Simulation summary

[AsO2(OH)]2- in aqueous media, trigonal pyramidal, singlet; ωB97M-V/SMD//B3LYP-D4 with no outer waters; intrinsic atomic orbital charge on As 1.13 e; intrinsic atomic orbital charge on the hydroxide ligand -0.61 e; mean intrinsic atomic orbital charge per oxo ligand -1.26 e; intrinsic atomic orbital charge on the most positive H 0.370 e
aqueous-phase [AsO2(OH)2]−, tetrahedral, singlet; ωB97M-V/SMD//B3LYP-D4 with no outer waters; intrinsic atomic orbital charge on As 2.11 e; mean intrinsic atomic orbital charge per hydroxide ligand -0.45 e; mean intrinsic atomic orbital charge per oxo ligand -1.1 e; intrinsic atomic orbital charge on the most positive H 0.419 e
[AsCl2(OH)] species in an aqueous medium, trigonal pyramidal, singlet; ωB97M-V/SMD//B3LYP-D4 with no outer waters; intrinsic atomic orbital charge on As 1.13 e; mean intrinsic atomic orbital charge per Cl ligand -0.37 e; intrinsic atomic orbital charge on the hydroxide ligand -0.39 e; intrinsic atomic orbital charge on the most positive H 0.424 e
aqueous-phase [AsCl2(OH)2]−, seesaw, singlet; ωB97M-V/SMD//B3LYP-D4 with no outer waters; intrinsic atomic orbital charge on As 1.18 e; mean intrinsic atomic orbital charge per Cl ligand -0.63 e; mean intrinsic atomic orbital charge per hydroxide ligand -0.46 e; intrinsic atomic orbital charge on the most positive H 0.394 e
aqueous-phase [As(C4H3O6)(OH)3]−, octahedral, singlet, ligand bound by 2 alcohol O and 1 carboxyl O, protonated at carboxyl O; ligand, in any protonation state: L-tartrate; ωB97M-V/SMD//B3LYP-D4 with no outer waters; intrinsic atomic orbital charge on As 2.06 e; intrinsic atomic orbital charge on the L-tartrate ligand -1.74 e; mean intrinsic atomic orbital charge per hydroxide ligand -0.44 e; intrinsic atomic orbital charge on the most positive H 0.413 e